Relaxed structures from a DFT study of Gd on Zn's site in MgZn3Se4 (P-43m)

They can include metastable forms and reference structures, such as a clean host or a free molecule. Learned potentials proposed many of the starting structures, and made any amorphous part.

A periodic cell (GdMg6Se24Zn17, charge +1), relaxed in r2SCAN:
48
Lattice="-5.7376 -5.7376 5.7376 -5.7376 5.7376 5.7376 -5.7376 0 -11.4751" pbc="T T T"
Se -7.355 1.293 -7.063
Zn -8.541 -2.859 -5.793
Mg -5.709 -0.07 -5.659
Zn -8.68 2.877 -5.685
Se -9.87 -4.428 -4.396
Se -7.22 -1.502 -4.231
Se -10.033 1.458 -4.241
Gd -11.485 -2.857 -2.853
Zn -2.869 -0.027 -2.871
Zn -8.524 0.081 -2.885
Zn -11.477 2.881 -2.869
Zn -5.725 -2.87 -2.83
Se -7.21 -4.275 -1.469
Se -4.276 -1.453 -1.454
Se -12.923 1.456 -1.498
Se -7.169 1.511 -1.459
Se -10.009 4.262 -1.463
Se -9.85 -1.312 -1.306
Mg -5.74 0.007 0.001
Zn -8.597 2.874 0.006
Zn -8.529 -2.9 0.076
Mg -11.484 0.086 0.076
Se -12.914 -1.503 1.437
Se -9.992 -4.28 1.47
Se -7.181 -1.446 1.499
Se -9.989 1.511 1.501
Se -4.266 1.462 1.468
Se -7.2 4.281 1.455
Zn -2.949 -0.095 2.832
Zn -5.751 2.866 2.832
Zn -11.452 -2.875 2.852
Zn -5.764 -2.879 2.881
Zn -14.267 -0.092 2.905
Zn -8.605 0.006 2.868
Se -10.036 -1.444 4.236
Se -7.223 1.509 4.238
Se -4.261 4.242 4.231
Se -7.223 -4.282 4.265
Se -4.305 -1.506 4.297
Zn -8.691 -2.905 5.652
Mg -11.477 0.007 5.738
Mg -5.731 0.08 5.665
Zn -8.614 2.876 5.729
Mg -5.764 5.676 5.668
Se -7.36 -1.324 7.042
Se -10.042 1.509 7.193
Se -7.205 4.263 7.2
Zn -8.688 0.072 8.612

A periodic cell (GdMg6Se24Zn17, charge -1), relaxed in r2SCAN:
48
Lattice="-5.7376 -5.7376 5.7376 -5.7376 5.7376 5.7376 -5.7376 0 -11.4751" pbc="T T T"
Se -7.362 1.199 -7.093
Zn -8.608 -2.799 -5.733
Mg -5.758 -0.088 -5.652
Se -9.925 -4.362 -4.327
Se -9.962 1.539 -4.284
Se -7.25 -1.478 -4.168
Zn -8.614 0.141 -2.892
Zn -11.43 2.87 -2.939
Zn -5.75 2.86 -2.851
Gd -11.626 -2.685 -2.767
Zn -2.907 -0.045 -2.85
Zn -13.872 -0.427 -2.404
Se -7.2 -4.273 -1.395
Se -4.312 -1.481 -1.445
Se -7.191 1.498 -1.42
Se -12.914 1.64 -1.447
Se -10.032 4.279 -1.447
Se -9.781 -1.307 -1.267
Zn -13.678 -2.164 -0.667
Mg -11.629 -0.038 -0.036
Mg -5.774 -0.02 0.024
Mg -0.056 -0.011 -0.005
Zn -8.68 2.842 0.005
Zn -8.526 -2.887 0.119
Se -1.515 -1.488 1.441
Se -7.285 4.281 1.422
Se -10.03 -4.278 1.485
Se -10.085 1.448 1.46
Se -4.302 1.467 1.472
Se -12.956 -1.465 1.594
Se -7.194 -1.459 1.561
Zn -2.972 -0.137 2.831
Zn -5.848 2.875 2.813
Zn -5.725 -2.942 2.865
Zn -8.675 0.012 2.874
Zn -11.493 2.84 2.901
Zn -14.323 -0.016 2.957
Se -7.293 1.506 4.222
Se -4.491 4.247 4.239
Se -7.268 -4.288 4.263
Se -4.363 -1.486 4.307
Se -10.088 -1.441 4.259
Zn -8.727 -2.907 5.638
Mg -5.685 0.201 5.679
Mg -11.441 0.043 5.838
Zn -8.705 2.809 5.785
Se -7.347 -1.3 6.872
Se -9.959 1.422 7.318

A periodic cell (GdMg6Se24Zn17, charge -3), relaxed in r2SCAN with forces of up to 0.14 eV/Å left:
48
Lattice="-5.7376 -5.7376 5.7376 -5.7376 5.7376 5.7376 -5.7376 0 -11.4751" pbc="T T T"
Se -7.454 1.144 -7.062
Zn -8.57 -2.752 -5.817
Mg -5.625 -0.002 -5.765
Se -9.923 -4.312 -4.508
Se -9.96 1.526 -4.352
Se -7.184 -1.446 -4.249
Se -4.322 1.426 -4.106
Zn -8.548 0.166 -2.967
Zn -11.425 2.801 -2.948
Zn -2.845 -0.042 -2.841
Gd -11.438 -2.841 -2.576
Zn -9.367 -5.05 -2.194
Zn -13.601 -0.678 -2.248
Se -12.918 1.587 -1.482
Se -10.015 4.147 -1.458
Se -4.255 -1.466 -1.446
Se -7.128 1.494 -1.446
Se -9.75 -1.104 -1.251
Zn -9.148 -3.369 -0.462
Zn -13.64 -2.293 -0.455
Mg -5.816 -0.092 0.029
Zn -8.617 2.792 -0.004
Mg -11.661 -0.031 0.055
Se -7.29 -1.546 1.439
Se -4.304 1.441 1.407
Se -7.232 4.27 1.417
Se -10.026 1.461 1.482
Se -13.028 -1.385 1.684
Zn -5.764 -2.888 2.725
Zn -2.977 -0.127 2.763
Zn -8.578 -0.044 2.824
Zn -5.781 2.857 2.817
Zn -11.509 -2.772 2.867
Zn -11.449 2.879 2.87
Se -7.207 -4.285 4.231
Se -4.37 -1.483 4.218
Se -7.245 1.483 4.221
Se -4.407 4.224 4.205
Se -10.016 -1.439 4.279
Se -12.767 1.456 4.287
Zn -8.659 -2.916 5.632
Mg -5.698 0.107 5.691
Mg -5.746 5.702 5.662
Mg -11.387 0.059 5.825
Zn -8.684 2.795 5.767
Se -7.233 -1.44 6.952
Se -7.208 4.253 7.152
Se -9.924 1.434 7.304

A periodic cell (GdMg6Se24Zn17, charge -2, atomic moments summing to 0.6 μB), relaxed in r2SCAN:
48
Lattice="-5.7376 -5.7376 5.7376 -5.7376 5.7376 5.7376 -5.7376 0 -11.4751" pbc="T T T"
Se -7.449 1.123 -7.127
Zn -8.657 -2.759 -5.703
Mg -5.796 -0.063 -5.689
Se -9.968 -4.324 -4.312
Se -9.972 1.539 -4.291
Se -7.244 -1.459 -4.169
Zn -2.909 -0.051 -2.916
Zn -8.61 0.148 -2.89
Zn -11.446 2.853 -2.933
Gd -11.666 -2.657 -2.681
Zn -13.608 -0.497 -2.292
Se -4.308 -1.482 -1.495
Se -7.193 -4.258 -1.387
Se -7.179 1.516 -1.438
Se -12.942 1.712 -1.402
Se -10.046 4.286 -1.443
Se -9.734 -1.292 -1.269
Zn -13.623 -2.258 -0.549
Mg -11.668 -0.095 -0.124
Mg -5.775 -0.029 -0.015
Zn -8.68 2.838 -0.006
Zn -8.514 -2.857 0.115
Se -10.045 -4.264 1.449
Se -10.1 1.428 1.42
Se -4.292 1.435 1.424
Se -7.254 4.255 1.405
Se -7.17 -1.45 1.558
Se -12.961 -1.391 1.661
Zn -5.717 -2.972 2.837
Zn -2.989 -0.201 2.785
Zn -8.665 0.029 2.841
Zn -5.767 2.875 2.815
Zn -11.486 -2.851 2.872
Zn -11.496 2.824 2.866
Zn -14.37 0.043 2.98
Se -7.252 -4.343 4.21
Se -10.056 -1.447 4.23
Se -7.265 1.51 4.191
Se -4.39 4.263 4.211
Se -4.408 -1.495 4.293
Zn -8.681 -2.942 5.591
Mg -5.729 0.159 5.713
Zn -8.692 2.809 5.738
Mg -5.744 5.709 5.701
Mg -11.42 0.029 5.808
Se -7.397 -1.344 6.848
Se -7.229 4.229 7.128
Se -9.956 1.439 7.262

A periodic cell (GdMg6Se24Zn17, atomic moments summing to 0.5 μB), relaxed in r2SCAN with forces of up to 0.13 eV/Å left:
48
Lattice="-5.7376 -5.7376 5.7376 -5.7376 5.7376 5.7376 -5.7376 0 -11.4751" pbc="T T T"
Se -7.269 1.457 -7.253
Zn -8.597 -2.824 -5.765
Mg -5.791 0.007 -5.764
Zn -8.649 2.883 -5.783
Mg -11.436 -0.103 -5.623
Se -9.801 -4.544 -4.455
Se -4.277 1.417 -4.269
Se -10.013 1.526 -4.284
Se -7.2 -1.477 -4.249
Gd -11.128 -2.631 -3.026
Zn -8.616 0.047 -2.93
Zn -2.881 -0.031 -2.855
Zn -5.725 2.842 -2.894
Zn -11.477 2.876 -2.877
Zn -5.72 -2.848 -2.835
Se -7.219 -4.272 -1.468
Se -12.941 1.471 -1.498
Se -7.201 1.494 -1.491
Se -4.269 -1.468 -1.435
Se -10.02 4.26 -1.449
Se -9.759 -1.233 -1.139
Mg -5.789 -0.016 -0.015
Zn -8.604 2.864 0
Zn -8.517 -2.933 0.137
Mg -11.513 0.116 0.101
Se -12.904 -1.528 1.428
Se -4.329 1.447 1.44
Se -7.173 -1.467 1.542
Se -1.495 -1.48 1.481
Se -9.979 1.516 1.532
Se -7.219 4.263 1.473
Zn -2.938 -0.019 2.835
Zn -5.741 -2.881 2.906
Zn -14.257 -0.138 2.907
Zn -8.579 0.015 2.903
Zn -5.78 2.826 2.859
Se -10.055 -1.448 4.211
Se -4.313 4.246 4.218
Se -7.242 -4.27 4.28
Se -4.28 -1.483 4.258
Se -7.163 1.43 4.328
Zn -8.742 -2.892 5.67
Mg -11.487 -0.014 5.739
Zn -8.594 2.847 5.736
Mg -5.802 5.656 5.683
Se -7.48 -1.378 7.104
Se -10.063 1.505 7.185
Zn -8.721 0.069 8.618

A periodic cell (GdMg6Se24Zn17, charge -1), relaxed in r2SCAN with forces of up to 0.11 eV/Å left:
48
Lattice="-5.7376 -5.7376 5.7376 -5.7376 5.7376 5.7376 -5.7376 0 -11.4751" pbc="T T T"
Se -7.227 -1.416 -9.983
Se -9.982 -1.493 -7.215
Se -7.301 1.423 -7.127
Zn -8.49 -2.835 -5.774
Mg -5.739 0.022 -5.686
Zn -8.587 3.028 -5.745
Mg -11.33 -0.04 -5.556
Se -9.788 -4.504 -4.443
Se -7.103 -1.517 -4.259
Se -9.979 1.733 -4.315
Se -4.259 1.422 -4.178
Zn -9.427 -0.698 -3.703
Gd -11.321 -2.7 -3.025
Zn -11.43 2.968 -2.867
Zn -2.877 -0.047 -2.809
Zn -5.794 2.796 -2.802
Se -7.292 1.445 -1.526
Se -12.858 1.46 -1.534
Se -7.193 -4.265 -1.411
Se -4.27 -1.465 -1.393
Se -9.979 4.324 -1.407
Se -9.82 -1.404 -1.142
Mg -5.85 0.041 -0.053
Zn -8.513 2.857 -0.022
Mg -11.394 0.105 0.071
Zn -8.541 -2.931 0.192
Se -12.831 -1.441 1.465
Se -4.339 1.44 1.456
Se -9.926 1.535 1.544
Se -7.195 4.281 1.513
Se -7.164 -1.443 1.556
Zn -5.744 -2.849 2.923
Zn -14.225 -0.096 2.929
Zn -8.564 0.03 2.928
Zn -2.933 0.01 2.863
Zn -5.765 2.835 2.885
Zn -11.438 2.864 2.929
Se -10.066 -1.442 4.217
Se -7.221 -4.268 4.307
Se -7.138 1.441 4.358
Zn -8.781 -2.913 5.655
Mg -5.744 5.661 5.686
Mg -11.466 -0.011 5.77
Zn -8.571 2.872 5.754
Se -7.516 -1.335 7.008
Se -10.055 1.543 7.198
Zn -8.673 0.119 8.592
Se -10 -1.441 9.915

A periodic cell (GdMg6Se24Zn17, atomic moments summing to 0.5 μB), relaxed in r2SCAN with forces of up to 0.16 eV/Å left:
48
Lattice="-5.7376 -5.7376 5.7376 -5.7376 5.7376 5.7376 -5.7376 0 -11.4751" pbc="T T T"
Se -7.404 1.06 -7.066
Zn -8.331 3.072 -5.907
Mg -11.38 0.132 -5.81
Zn -8.584 -2.886 -5.731
Mg -11.451 5.719 -5.727
Mg -5.699 -0.129 -5.646
Se -9.908 1.581 -4.347
Se -9.989 -4.289 -4.241
Se -7.22 -1.521 -4.207
Zn -2.881 -0.012 -2.892
Zn -8.538 0.122 -2.94
Zn -11.437 2.826 -2.902
Gd -11.809 -2.689 -2.627
Se -4.27 -1.462 -1.483
Se -12.935 1.477 -1.489
Se -7.158 1.494 -1.452
Se -10.01 4.233 -1.46
Se -7.195 -4.255 -1.416
Se -9.784 -1.291 -1.355
Mg -11.537 -0.052 0.004
Mg -5.728 -0.008 0.001
Zn -8.613 2.847 -0.001
Zn -8.528 -2.856 0.066
Se -10.01 -4.256 1.449
Se -7.221 4.27 1.445
Se -7.181 -1.44 1.517
Se -10.038 1.467 1.457
Se -4.243 1.455 1.468
Se -12.929 -1.413 1.607
Zn -2.971 -0.212 2.792
Zn -8.621 0.03 2.849
Zn -5.738 2.891 2.824
Zn -11.454 -2.864 2.881
Zn -5.797 -2.914 2.883
Zn -11.469 2.845 2.897
Zn -14.347 0.016 2.961
Se -10.018 -1.443 4.237
Se -7.199 1.505 4.207
Se -7.23 -4.315 4.283
Se -4.34 -1.565 4.291
Zn -8.675 -2.895 5.648
Mg -11.47 -0.01 5.745
Zn -8.606 2.856 5.69
Se -7.379 -1.233 6.952
Se -10.049 1.524 7.176
Se -7.192 4.207 7.163
Zn -8.674 0.094 8.602
Se -10.018 -1.442 9.95

A periodic cell (GdMg12Se48Zn35, charge +1), relaxed in r2SCAN:
96
Lattice="5.7376 11.4751 5.7376 5.7376 5.7376 -11.4751 -5.7376 11.4751 -5.7376" pbc="T T T"
Se 4.24 12.964 -12.966
Se 1.463 15.749 -12.946
Zn 2.865 14.347 -11.474
Mg 0.018 17.131 -11.385
Zn 2.953 20.051 -11.388
Se 4.124 10.152 -10.148
Se 1.438 12.97 -10.024
Se -1.501 15.711 -9.968
Se 4.267 15.736 -10.011
Se 1.473 18.678 -9.999
Se 7.207 18.674 -10.002
Se 4.299 21.496 -9.973
Gd 5.742 8.595 -8.594
Zn 2.784 11.55 -8.579
Zn 0.002 14.346 -8.596
Zn 5.731 14.344 -8.609
Zn 2.877 17.194 -8.602
Zn -0.001 20.072 -8.591
Zn 5.736 20.058 -8.603
Zn 2.872 22.951 -8.588
Zn 5.733 25.806 -8.605
Se 1.471 9.994 -7.207
Se -1.435 12.915 -7.235
Se 4.265 12.941 -7.205
Se 1.471 15.736 -7.206
Se 7.201 15.737 -7.21
Se 4.271 18.667 -7.209
Se 1.47 21.474 -7.209
Se 7.181 21.488 -7.23
Se 4.268 24.427 -7.196
Se 7.363 10.164 -7.051
Se 4.113 7.045 -7.045
Zn -2.782 14.362 -5.822
Zn 8.529 20.047 -5.813
Mg 0.015 11.472 -5.734
Mg 5.716 11.55 -5.653
Zn 2.86 14.342 -5.73
Zn 8.598 14.347 -5.742
Mg 0.01 17.207 -5.743
Mg 5.728 17.195 -5.739
Zn 2.871 20.068 -5.749
Mg 5.727 22.945 -5.74
Zn 2.782 8.622 -5.648
Se -4.109 12.786 -4.419
Se -1.433 9.974 -4.291
Se 4.266 9.996 -4.262
Se 1.472 12.936 -4.267
Se -1.463 15.738 -4.269
Se 4.264 15.733 -4.265
Se 10.008 15.745 -4.265
Se 1.477 18.668 -4.283
Se 7.2 18.673 -4.269
Se 4.274 21.464 -4.28
Se 1.433 7.183 -4.229
Se 7.223 12.976 -4.231
Zn 2.865 5.732 -2.853
Zn 0 8.608 -2.856
Zn 2.857 11.465 -2.858
Zn 0.015 14.338 -2.87
Zn 5.706 14.335 -2.851
Zn 8.519 17.121 -2.889
Zn 2.861 17.201 -2.874
Zn -2.776 17.297 -2.894
Zn 0.022 20.075 -2.899
Zn 5.723 20.074 -2.868
Zn 2.877 22.936 -2.891
Zn -2.777 11.386 -2.837
Se 1.463 4.256 -1.462
Se 4.269 7.196 -1.463
Se 1.468 9.997 -1.465
Se -1.458 12.938 -1.462
Se 4.256 12.926 -1.463
Se 1.469 15.735 -1.471
Se -1.425 18.717 -1.453
Se 4.271 18.665 -1.477
Se 1.5 21.451 -1.504
Se 7.165 15.713 -1.44
Mg 0.021 5.811 -0.069
Mg -0.014 22.868 -0.079
Zn 2.877 8.606 -0.006
Mg 0.013 11.463 0.011
Mg 5.735 11.462 -0.004
Zn 2.861 14.331 -0.004
Zn 8.59 14.325 0.013
Mg 0.017 17.208 0.001
Mg 5.715 17.206 0.013
Zn 2.877 20.061 -0.011
Se 1.474 7.206 1.471
Se 4.273 9.996 1.466
Se 7.195 12.928 1.476
Se 4.26 15.726 1.473
Se 1.471 18.688 1.467
Zn 2.865 11.456 2.858
Zn 5.734 14.333 2.861
Zn 2.864 17.203 2.854
Se 4.264 12.933 4.266

A periodic cell (GdMg6Se24Zn17, charge +1), relaxed in HSE06:
48
Lattice="-5.7376 -5.7376 5.7376 -5.7376 5.7376 5.7376 -5.7376 0 -11.4751" pbc="T T T"
Se -7.355 1.293 -7.063
Zn -8.541 -2.859 -5.793
Mg -5.709 -0.07 -5.659
Zn -8.68 2.877 -5.685
Se -9.87 -4.428 -4.396
Se -7.22 -1.502 -4.231
Se -10.033 1.458 -4.241
Gd -11.485 -2.857 -2.853
Zn -2.869 -0.027 -2.871
Zn -8.524 0.081 -2.885
Zn -11.477 2.881 -2.869
Zn -5.725 -2.87 -2.83
Se -7.21 -4.275 -1.469
Se -4.276 -1.453 -1.454
Se -12.923 1.456 -1.498
Se -7.169 1.511 -1.459
Se -10.009 4.262 -1.463
Se -9.85 -1.312 -1.306
Mg -5.74 0.007 0.001
Zn -8.597 2.874 0.006
Zn -8.529 -2.9 0.076
Mg -11.484 0.086 0.076
Se -12.914 -1.503 1.437
Se -9.992 -4.28 1.47
Se -7.181 -1.446 1.499
Se -9.989 1.511 1.501
Se -4.266 1.462 1.468
Se -7.2 4.281 1.455
Zn -2.949 -0.095 2.832
Zn -5.751 2.866 2.832
Zn -11.452 -2.875 2.852
Zn -5.764 -2.879 2.881
Zn -14.267 -0.092 2.905
Zn -8.605 0.006 2.868
Se -10.036 -1.444 4.236
Se -7.223 1.509 4.238
Se -4.261 4.242 4.231
Se -7.223 -4.282 4.265
Se -4.305 -1.506 4.297
Zn -8.691 -2.905 5.652
Mg -11.477 0.007 5.738
Mg -5.731 0.08 5.665
Zn -8.614 2.876 5.729
Mg -5.764 5.676 5.668
Se -7.36 -1.324 7.042
Se -10.042 1.509 7.193
Se -7.205 4.263 7.2
Zn -8.688 0.072 8.612

A periodic cell (GdMg6Se24Zn17, net moment 1 μB), relaxed in HSE06 with forces of up to 0.21 eV/Å left:
48
Lattice="-5.7376 -5.7376 5.7376 -5.7376 5.7376 5.7376 -5.7376 0 -11.4751" pbc="T T T"
Se -7.239 1.481 -7.264
Zn -8.601 -2.826 -5.766
Mg -5.797 0.018 -5.77
Zn -8.635 2.882 -5.792
Mg -11.416 -0.113 -5.613
Se -9.814 -4.547 -4.451
Se -7.197 -1.472 -4.257
Se -4.281 1.41 -4.275
Se -10.015 1.534 -4.289
Gd -11.16 -2.653 -3.009
Zn -8.625 0.047 -2.934
Zn -2.876 -0.033 -2.86
Zn -5.723 2.841 -2.897
Zn -11.477 2.889 -2.88
Zn -5.722 -2.843 -2.83
Se -7.216 -4.281 -1.47
Se -12.933 1.473 -1.497
Se -7.198 1.488 -1.49
Se -4.265 -1.464 -1.425
Se -10.029 4.268 -1.436
Se -9.779 -1.248 -1.151
Mg -5.791 -0.016 -0.016
Zn -8.603 2.863 0
Zn -8.518 -2.935 0.132
Mg -11.513 0.115 0.095
Se -12.898 -1.522 1.419
Se -4.334 1.438 1.439
Se -7.182 -1.455 1.536
Se -1.499 -1.472 1.475
Se -9.988 1.513 1.527
Se -7.207 4.261 1.468
Zn -2.919 0.002 2.84
Zn -5.751 -2.873 2.91
Zn -14.259 -0.145 2.907
Zn -8.584 0.025 2.913
Zn -5.777 2.822 2.864
Se -4.274 -1.473 4.249
Se -10.062 -1.446 4.22
Se -4.313 4.252 4.224
Se -7.238 -4.28 4.286
Se -7.148 1.417 4.337
Zn -8.744 -2.903 5.67
Mg -11.489 -0.012 5.741
Zn -8.59 2.834 5.736
Mg -5.804 5.651 5.682
Se -7.478 -1.383 7.099
Se -10.073 1.503 7.192
Zn -8.716 0.07 8.623

A periodic cell (GdMg6Se24Zn17, charge -1), relaxed in HSE06 with forces of up to 0.15 eV/Å left:
48
Lattice="-5.7376 -5.7376 5.7376 -5.7376 5.7376 5.7376 -5.7376 0 -11.4751" pbc="T T T"
Se -7.353 1.195 -7.089
Mg -11.416 0.21 -5.79
Zn -8.618 -2.793 -5.731
Mg -5.754 -0.096 -5.654
Se -9.943 -4.351 -4.326
Se -9.943 1.556 -4.309
Se -7.25 -1.47 -4.168
Zn -2.9 -0.036 -2.852
Zn -8.625 0.143 -2.894
Zn -11.432 2.859 -2.947
Gd -11.619 -2.686 -2.772
Zn -5.75 2.86 -2.843
Zn -13.863 -0.436 -2.403
Se -10.044 4.273 -1.454
Se -7.196 -4.279 -1.4
Se -4.313 -1.47 -1.446
Se -7.193 1.488 -1.419
Se -12.923 1.638 -1.442
Se -9.783 -1.312 -1.255
Zn -13.692 -2.185 -0.65
Mg -11.635 -0.041 -0.04
Mg -5.773 -0.021 0.025
Mg -0.058 -0.005 -0.002
Zn -8.676 2.849 0.002
Zn -8.521 -2.898 0.125
Se -10.09 1.44 1.442
Se -7.272 4.288 1.419
Se -10.04 -4.285 1.484
Se -4.305 1.453 1.476
Se -12.961 -1.464 1.598
Se -7.187 -1.453 1.56
Zn -5.71 -2.951 2.848
Zn -2.97 -0.142 2.836
Zn -5.843 2.871 2.817
Zn -8.674 0.016 2.87
Zn -11.489 2.839 2.897
Zn -14.339 -0.009 2.955
Se -7.293 1.504 4.238
Se -4.489 4.258 4.244
Se -7.253 -4.281 4.262
Se -4.382 -1.48 4.313
Se -10.091 -1.428 4.27
Zn -8.734 -2.914 5.64
Mg -11.437 0.054 5.843
Zn -8.711 2.814 5.794
Se -7.355 -1.287 6.854
Se -7.243 4.252 7.173
Se -9.936 1.393 7.321

A periodic cell (GdMg6Se24Zn17, charge -3), relaxed in HSE06:
48
Lattice="-5.7376 -5.7376 5.7376 -5.7376 5.7376 5.7376 -5.7376 0 -11.4751" pbc="T T T"
Se -7.445 1.144 -7.055
Zn -8.569 -2.74 -5.808
Mg -5.615 -0.002 -5.766
Mg -11.423 0.12 -5.783
Se -9.94 -4.309 -4.514
Se -9.936 1.546 -4.378
Se -7.177 -1.431 -4.25
Se -4.317 1.424 -4.107
Zn -8.555 0.174 -2.967
Zn -11.423 2.791 -2.962
Zn -2.843 -0.045 -2.836
Gd -11.437 -2.838 -2.567
Zn -13.619 -0.657 -2.274
Zn -9.332 -5.086 -2.231
Se -12.916 1.587 -1.47
Se -10.017 4.138 -1.464
Se -4.265 -1.463 -1.437
Se -7.119 1.492 -1.449
Se -9.756 -1.101 -1.237
Zn -9.161 -3.379 -0.476
Zn -13.655 -2.295 -0.45
Mg -5.823 -0.096 0.037
Zn -8.617 2.785 -0.003
Mg -11.666 -0.034 0.066
Se -7.298 -1.554 1.424
Se -4.304 1.439 1.405
Se -7.229 4.274 1.408
Se -10.031 1.449 1.482
Se -13.058 -1.365 1.694
Zn -5.757 -2.887 2.714
Zn -2.978 -0.128 2.773
Zn -8.571 -0.048 2.821
Zn -5.788 2.85 2.814
Zn -11.515 -2.761 2.854
Zn -11.454 2.878 2.872
Se -7.198 -4.279 4.227
Se -4.379 -1.484 4.23
Se -7.249 1.482 4.234
Se -4.409 4.223 4.211
Se -10.025 -1.429 4.277
Se -12.765 1.452 4.301
Zn -8.659 -2.912 5.631
Mg -5.758 5.699 5.659
Mg -11.375 0.066 5.837
Zn -8.692 2.793 5.778
Se -7.212 -1.44 6.941
Se -7.206 4.25 7.154
Se -9.902 1.413 7.331

A periodic cell (GdMg6Se24Zn17, charge -2, net moment 1 μB), relaxed in HSE06 with forces of up to 0.22 eV/Å left:
48
Lattice="-5.7376 -5.7376 5.7376 -5.7376 5.7376 5.7376 -5.7376 0 -11.4751" pbc="T T T"
Se -7.444 1.127 -7.116
Zn -8.668 -2.757 -5.7
Mg -5.795 -0.067 -5.69
Se -9.979 -4.326 -4.316
Se -9.962 1.549 -4.314
Se -7.244 -1.455 -4.169
Zn -2.901 -0.049 -2.92
Zn -8.622 0.153 -2.894
Zn -11.442 2.851 -2.94
Gd -11.649 -2.683 -2.692
Zn -13.62 -0.486 -2.298
Se -4.314 -1.469 -1.494
Se -7.186 -4.27 -1.393
Se -7.178 1.512 -1.437
Se -12.939 1.715 -1.398
Se -10.052 4.283 -1.442
Se -9.733 -1.292 -1.258
Zn -13.642 -2.268 -0.542
Mg -11.672 -0.101 -0.127
Mg -5.779 -0.03 -0.01
Zn -8.679 2.843 -0.004
Zn -8.507 -2.867 0.116
Se -10.048 -4.273 1.446
Se -10.109 1.415 1.401
Se -4.303 1.431 1.425
Se -7.239 4.264 1.394
Se -7.171 -1.443 1.562
Se -12.965 -1.393 1.66
Zn -5.706 -2.973 2.826
Zn -2.983 -0.194 2.786
Zn -8.667 0.036 2.845
Zn -5.766 2.878 2.818
Zn -11.481 -2.85 2.873
Zn -11.491 2.821 2.863
Zn -14.383 0.046 2.976
Se -7.241 -4.338 4.209
Se -10.056 -1.44 4.243
Se -7.256 1.503 4.207
Se -4.398 4.274 4.217
Se -4.417 -1.484 4.292
Zn -8.682 -2.943 5.599
Mg -5.725 0.158 5.723
Zn -8.701 2.808 5.739
Mg -5.748 5.712 5.704
Mg -11.413 0.037 5.811
Se -7.398 -1.334 6.851
Se -7.227 4.225 7.122
Se -9.938 1.413 7.267

A periodic cell (GdMg6Se24Zn17, charge +1), relaxed in DD-RSH-CAM:
48
Lattice="-5.7376 -5.7376 5.7376 -5.7376 5.7376 5.7376 -5.7376 0 -11.4751" pbc="T T T"
Se -7.345 1.284 -7.052
Zn -8.541 -2.857 -5.793
Mg -5.709 -0.075 -5.659
Zn -8.68 2.879 -5.685
Se -9.88 -4.437 -4.406
Se -10.043 1.45 -4.251
Se -7.214 -1.494 -4.237
Gd -11.485 -2.855 -2.853
Zn -2.869 -0.023 -2.871
Zn -8.524 0.084 -2.885
Zn -11.477 2.883 -2.869
Zn -5.725 -2.868 -2.83
Se -7.2 -4.284 -1.458
Se -12.913 1.447 -1.488
Se -10.016 4.27 -1.457
Se -4.282 -1.445 -1.448
Se -7.159 1.502 -1.448
Se -9.857 -1.304 -1.3
Mg -5.739 0.002 0.001
Zn -8.597 2.876 0.006
Zn -8.529 -2.898 0.075
Mg -11.484 0.081 0.076
Se -12.908 -1.496 1.431
Se -7.194 4.289 1.449
Se -10.002 -4.288 1.46
Se -7.175 -1.438 1.493
Se -9.999 1.502 1.491
Se -4.276 1.453 1.457
Zn -2.949 -0.091 2.832
Zn -5.751 2.868 2.832
Zn -11.452 -2.873 2.852
Zn -5.764 -2.877 2.881
Zn -14.267 -0.089 2.905
Zn -8.605 0.009 2.868
Se -10.042 -1.437 4.242
Se -7.213 1.5 4.248
Se -4.267 4.249 4.237
Se -7.213 -4.291 4.275
Se -4.311 -1.499 4.303
Zn -8.691 -2.903 5.652
Mg -11.477 0.002 5.738
Mg -5.731 0.075 5.665
Zn -8.614 2.878 5.729
Mg -5.764 5.671 5.668
Se -7.354 -1.317 7.036
Se -10.052 1.5 7.182
Se -7.198 4.271 7.194
Zn -8.688 0.075 8.612

A periodic cell (GdMg6Se24Zn17, net moment 1 μB), relaxed in DD-RSH-CAM:
48
Lattice="-5.7376 -5.7376 5.7376 -5.7376 5.7376 5.7376 -5.7376 0 -11.4751" pbc="T T T"
Se -7.243 1.466 -7.251
Zn -8.605 -2.821 -5.761
Mg -5.791 0.013 -5.763
Zn -8.637 2.892 -5.789
Mg -11.406 -0.121 -5.602
Se -9.818 -4.558 -4.46
Se -7.189 -1.465 -4.263
Se -4.284 1.404 -4.279
Se -10.02 1.535 -4.294
Gd -11.148 -2.644 -3.029
Zn -8.629 0.044 -2.94
Zn -2.874 -0.035 -2.859
Zn -5.723 2.838 -2.895
Zn -11.477 2.893 -2.878
Zn -5.724 -2.841 -2.829
Se -7.213 -4.286 -1.466
Se -12.929 1.47 -1.488
Se -7.198 1.477 -1.486
Se -4.27 -1.461 -1.419
Se -10.033 4.273 -1.428
Se -9.785 -1.241 -1.145
Mg -5.792 -0.019 -0.018
Zn -8.603 2.859 0.001
Zn -8.518 -2.933 0.132
Mg -11.509 0.119 0.096
Se -12.887 -1.515 1.413
Se -4.343 1.434 1.431
Se -1.493 -1.467 1.468
Se -7.18 -1.446 1.528
Se -9.992 1.509 1.527
Se -7.202 4.265 1.463
Zn -2.924 0.002 2.831
Zn -5.752 -2.87 2.907
Zn -14.259 -0.146 2.907
Zn -8.582 0.03 2.918
Zn -5.781 2.817 2.866
Se -10.069 -1.438 4.225
Se -4.32 4.257 4.224
Se -7.231 -4.283 4.289
Se -4.278 -1.465 4.252
Se -7.136 1.405 4.352
Zn -8.745 -2.905 5.668
Mg -11.492 -0.013 5.741
Zn -8.589 2.829 5.736
Mg -5.804 5.649 5.68
Se -7.477 -1.377 7.095
Se -10.081 1.498 7.182
Zn -8.717 0.077 8.626
